{"formula": "pristine TiN (100) facet", "case": "surface Ti atom (bonded to 5 N, and to N of the adsorbate; level with the adsorbate-free surface's top heavy atom; one of 3 alike) beside intact adsorbed ZrCp(NMe2)3, adsorbed at an areal density of 0.86/nm²", "xc": "r²SCAN ΔSCF on r²SCAN+rVV10 geometries", "remark": "its lab check passed, but had no case like this; its calibration, in a metal, may not carry over", "core-level Ti 2p3/2 binding energy (from the Fermi level, calibrated to one measured line) [eV]": 454.93}
{"formula": "TiSi2(001) (Strukturbericht C54, clean surface)", "case": "surface Ti atom (bonded to H and 8 Si, and to C and Ru of the adsorbate; level with the adsorbate-free surface's top heavy atom; one of 2 alike) beside intact adsorbed RuCp2, adsorbed at an areal density of 0.64/nm²", "xc": "r²SCAN ΔSCF on r²SCAN+rVV10 geometries", "remark": "its lab check passed, but had no case like this; the thin slab distorts; the surface is metastable, as it has a lower form; partly dissociated, with a bond stretched by over 18%; its calibration, in a metal, may not carry over", "core-level Ti 2p3/2 binding energy (from the Fermi level, calibrated to one measured line) [eV]": 453.88}